Task: estimate the r2SCAN+rVV10//rev-vdW-DF2 result for CCHCHC adsorbed on Ir(111) (remark: the same calculation in rev-vdW-DF2 missed its lab check).
Answer: energy of formation from CH4(g) and H2(g) 4.08 eV

Task: estimate the PBE0-D3(BJ) result for gaseous YCp2I.
Answer: shortest Y-C distance, centre to ligand 2.601 Å, maximum centre–ligand Y–C bond distance 2.613 Å, d(Y-I), centre to ligand 2.894 Å, intrinsic atomic orbital partial charge on the central yttrium 1.17 e and Bader charge of the central Y atom 1.94 e

Task: estimate the PBEsol + Boltzmann transport with a constant relaxation time result for L21 Ni2TaGa (cell and coordinates from the r²SCAN meta-GGA) (remark: the same calculation in r2SCAN missed its lab check on Hall coefficients for a constant mean free path; the lattice has imaginary phonons at 295 K in one or more functionals).
Answer: weak-field ordinary Hall coefficient at 295 K 1.64 ×10⁻¹⁰ m³/C

Q: What does RPBE//rev-vdW-DF2 give for NiCp2 adsorbed on Ni(111) (remark: the same calculation in rev-vdW-DF2 missed its lab check)?
A: The adsorption energy, with more negative values meaning stronger binding is 0.05 eV and the formation energy referenced to solid Ni and gas-phase CH4 and H2 is 14.01 eV.

Task: estimate the RPBE result for the Cr(Rh) defect in rhodium metal in No. 225 (remark: it's magnetic in only some functionals).
Answer: local magnetic moment of the Cr defect atom, positive when parallel to the cell's total moment 1.95 μB

Q: What does DFT (r2SCAN) give for near-interface regular In–O bond, a-SiO2 on a-InGaZnO4 (1.8 Å into the amorphous InGaZnO4 from interface 1, total charge 0, reaction: among the atoms of In-O + HF, a step that breaks In-O, In-O, Zn-O, Zn-F, Zn-O and O-H and forms In-O, In-F, Zn-O, Zn-O and O-H) (remark: one path at one site in one model; a more direct path may be much lower; may include a change elsewhere in the stack; not checked against measurements)?
A: The transition-state energy, ETS, with the bare neutral site and HF in the gas phase as the energy zero is 0.74 eV.

Task: estimate the RPBE//rev-vdW-DF2 result for CH2NH2(a) → CH2NH(a) + H(a) on the Co(0001) facet.
Answer: activation energy from the adsorbed reactant 1.07 eV

Q: What does r2SCAN + transition-state theory give for oxygen vacancy in amorphous mixed In–Zn oxide, metal ratio In:Zn = 1:3 (sample-averaged value) (remark: a learned potential made the glass; not checked against measurements)?
A: The activation energy for defect diffusion (charge +2, 100–400 °C) is 1.21 eV.

Task: estimate the DFT (r2SCAN) result for wurtzite-type AlN with magnesium substituted on 16.7% and zirconium on 16.7% of the cation sites ((0001) film, in-plane biaxial strain -2%, a single quasi-random Al32Mg8Zr8N48 configuration) (remark: not checked against measurements).
Answer: stiffened longitudinal acoustic velocity along c 9.10 km/s

Task: estimate the HSE06-D3(BJ)//r2SCAN+rVV10 result for the reaction O-H* + Ta(NMe2)5 → O-Ta(NMe2)4* + HNMe2 (Ta(NMe2)5 = pentakis(dimethylamido)tantalum) on amorphous Al2O3 surface bearing 7.2 OH groups per nm² (A = 1.11 nm² per cell) (remark: r2SCAN+rVV10 missed its lab check on barriers; crowded by its periodic images; includes a rearrangement of the surface; one patch of a glass that a learned potential made; other bonds change too; the slab has a lower form).
Answer: ΔE‡ (from the adsorbed state) 0.31 eV

Q: What does RPBE on rescaled r2SCAN geometries give for cleavage on the (111) plane of Au in Fm-3m (cut between atomic planes 2.38 Å apart) (remark: not checked against measurements)?
A: The work of cleavage into two relaxed (1×1) surfaces is 1.045 J/m², the rigid decohesion energy (sum over both surfaces, no relaxation) is 1.053 J/m² and the maximum traction under rigid separation (estimated at the r2SCAN peak-traction opening) is 9.60 GPa.

Q: What does r2SCAN-D4/SMD//B3LYP-D4 give for the aqueous cleavage of the Zn-O bond of Zn(OH)(H2O)2-OZn(OH)(H2O)2 (a cluster model of an oxide of In, Ga, Zn or Sn, such as IGZO or ITO) by two HF (3 additional explicit water molecules, 1 M preassociated etchant, incoming ligand binds to the metal first) (remark: this method missed its lab check; includes the metal's uptake of water; the metal may hold too few waters; forms with a further bridge, which can be much lower, were left out)?
A: The Gibbs energy change ΔG for forming the prereaction complex from the separated reactants at 25 °C is -64.8 kJ/mol, the Gibbs free energy of the first transition state (Zn-F bond formation) relative to the separated reactants at 25 °C is -52.6 kJ/mol, the G_rel of the 1st intermediate (intact bond, new metal-bound group other than H2O, T = 25 °C, referenced to separated reactants) is -68.9 kJ/mol, the Gibbs energy ΔG of transition state 2 (transfer of hydrogen) relative to the infinitely separated reactants at 25 °C is -50.4 kJ/mol, the G(INT2) − G(separated reactants) at 25 °C (bond intact, new non-aqua ligand on the metal) is -49.3 kJ/mol and the free energy of the third transition state (Zn-O bond breaking) with respect to the isolated reactants at 25 °C is -37.4 kJ/mol.